{"formula": "CsK2InBr4", "sg": "I4/mmm", "xc": "PBEsol", "remark": "doubtful: the cell and its end members may not have kept one structure", "energy of mixing ΔE_mix (reference states: K3InBr4 and Cs3InBr4, both in space group I4/mmm) [meV per atom]": 16.07}